First-principles data

With r2SCAN meta-GGA, we obtain for an O atom (bonded to 1 In and 3 Ga; 2.76 Å from the defect) at an O vacancy holding one H (charge +1; as H on metal; the missing O was bonded to 1 In and 2 Ga; nearest metals Ga at 1.7 Å, In at 2.0 Å, Ga at 2.8 Å, Ga at 2.9 Å and Ga at 3.3 Å) in amorphous In-Ga-Zn oxide (In:Ga:Zn = 2:3:1) (remark: such values missed their lab check; a learned potential made the glass) a quadrupole coupling C_Q of ¹⁷O of 3.46 MHz and a field-gradient asymmetry η of 0.76.

With r2SCAN molecular dynamics, we obtain for the Si PKA in SiGe (F-43m) (144-atom simulation box at 0 K, individual trajectory at recoil energy 11.9 eV, 4 bonded Ge neighbours, impulse along [0.27 -0.77 1] at 48° to the direction towards one of them, Si atom 3.8 Å forward along the recoil axis and 1.0 Å off it) a kinetic energy of the struck atom (at 3.75 fs) of 11.26 eV, a kinetic energy of the struck atom (at 5.03 fs) of 10.81 eV, a kinetic energy of the struck atom (at 7.67 fs) of 9.69 eV, a kinetic energy of the struck atom (at 11.95 fs) of 8.02 eV, a kinetic energy of the struck atom (at 16.59 fs) of 7.25 eV and a kinetic energy of the struck atom (at 24.68 fs) of 6.56 eV.

With harmonic transition-state theory on optB88-vdW//rev-vdW-DF2, we obtain for scission of surface-bound Ir(CH2CHCH2)3 into surface-bound Ir(CH2CHCH2)2 and CH2CHCH2 on the Al/Ir termination of IrAl(110) (remark: the same calculation in rev-vdW-DF2 missed its lab check on barriers; only an estimate, as no saddle converged) a log10 of the forward rate constant in s⁻¹ (200 °C) of 6.4, a log10 of the forward rate constant in s⁻¹ (300 °C) of 7.8, a log10 of the forward rate constant in s⁻¹ (400 °C) of 8.7 and a log10 of the reaction probability per collision from the gas (300 °C) of -4.0.

With rev-vdW-DF2//r2SCAN+rVV10, we obtain for the reaction Ni* + 2 Cl* + 2 CH3CN(g) → Ni vacancy + NiCl2(CH3CN)2(g) at a top Ni atom (originally bonded to 5 Cl) on (10-14)-oriented NiCl2 surface (1.44 nm² surface cell) (remark: not checked against measurements; another spin state is close in energy; its electronic state is in doubt) an overall reaction energy per atom removed of 1.43 eV.

Calculations on Hf6PtAl2 (P-62m) (cell and coordinates from the r²SCAN meta-GGA) with HSE06 + Boltzmann transport with a constant mean free path (remark: not checked against measurements) yield a transverse orbital magnetoresistance Δρ/ρ (averaged over three axes, with field times mean free path at 100 T nm) of 0.84 %, a transverse orbital magnetoresistance Δρ/ρ (averaged over three axes, with field times mean free path at 1000 T nm) of 32 %, a longitudinal orbital magnetoresistance Δρ/ρ (averaged over three axes, with field times mean free path at 100 T nm) of 0.54 % and a longitudinal orbital magnetoresistance Δρ/ρ (averaged over three axes, with field times mean free path at 1000 T nm) of 20 %.

With r2SCAN+rVV10, we obtain for polar orthorhombic HfO2 containing Ce on 12.5% of the cation sites in a planar arrangement, adjacent cation planes normal to the b axis being filled in turn (uniform P → −P switching, O through the cation planes via Pbcm, unstressed Hf28Ce4O64 cell) (remark: not checked against measurements) a switching barrier of 162.0 meV per formula unit, an energy of the reversed state relative to the start, with the dopants left in place of -0.2 meV per formula unit and a spontaneous polarization (half the charge switched along c) of 71.7 μC/cm².

With ωB97X-D3(BJ), we obtain for gaseous CrOBr2⁺ (doublet, cation of: dibromooxochromium) a zero-point energy of 0.146 eV.

Calculations on dissociative electron attachment to gas-phase WF3(NH2) yielding F⁻ and WF2(NH2) with B2GP-PLYP-D3(BJ)//ωB97X-D3(BJ) (remark: not checked against measurements; a ground state's spin is unsure) yield a thermochemical threshold energy at 0 K of 1.85 eV.

With r2SCAN meta-GGA, we obtain for Si-doped polar orthorhombic (Pca2_1) Hf0.5Zr0.5O2 with Si on 6.25% of the cation sites and uncompensated vacancies on 1.56% of the O sites (unstressed, one Hf15Zr15Si2O63 special quasi-random structure, single-domain, long axis labelled 1, positive 3 along the polarization relative to the fluorite parent phase) (remark: not checked against measurements; the polar phase is strongly distorted; uncertain, as one strain is very soft) a piezoelectric constant d33 of -4.6 pm/V, a piezoelectric constant d31 of -9.6 pm/V, a piezoelectric constant d32 of -1.2 pm/V, a piezoelectric constant d15 of -22.7 pm/V and a piezoelectric constant d24 of 7.9 pm/V.

Calculations on a C atom (bonded to 3 H and C) of intact adsorbed HexSH on TiN(100) (clean surface) (adsorbate coverage of 0.86 per nm²) with PBEsol ΔSCF on r2SCAN+rVV10 geometries (remark: its lab check passed, but had no case like this; the hole is probably overscreened in this small cell) yield a core-level C 1s binding energy (from the Fermi level, calibrated to one measured line) of 286.00 eV.

With ωB97M-V/SMD//B3LYP-D4, we obtain for the aqueous oxidation of the Si-H bond of SiH(SiH3)2-H (a cluster model of silicon) by H2O2 with HCl (3 further explicit waters, etchant at 1 mol/L, its parts already together, one-step oxidation) (remark: this method missed its lab check) a Gibbs energy of the reactant complex relative to the separated reactants (25 °C) of 31.9 kJ/mol and a Gibbs energy of the product complex relative to the separated reactants (25 °C) of -396.9 kJ/mol.

With optB88-vdW//rev-vdW-DF2, we obtain for the reaction Mo(CH3NCH2)(N(CH3)2)* → Mo(N(CH3)2)* + CH3NCH2* on Mo/N-terminated β-Mo2N(001) (remark: this method puts whole depositions too far uphill) a reaction energy (each species adsorbed separately) of 0.63 eV.